Formula & Case & Theory & Remark & Result \\
\hline
Si_Rh at the Σ5 (310)[001] STGB of CsCl-type RhAl & solute at the Rh site with the most free volume, 1 atom per 0.84 nm² & DFT-r2SCAN & not checked against measurements; the solute relaxes over 1 Å off that site & E$_{seg}$ vs. substitutional solute in bulk RhAl (E$_{seg}$ < 0: segregation favored) -2.37 eV \\
Cl substituting for Al at the coincidence interface of RhAl(110) with O-terminated α-quartz SiO2(0001) & one solute atom per 1.25 nm², matched at 10:6 surface cells, rotated by 0°, SiO2 strained by 0.9% and -1.1% & RPBE & not checked against measurements; an idealized interface, with no sites tried inside the SiO2; the partner has distorted; a lower structure may exist; a lower, rearranged form isn't counted; the solute relaxes over 1 Å off that site & ΔE$_{seg}$ for the lowest-energy segregation site, bulk RhAl substitutional reference (negative = attractive) -2.21 eV \\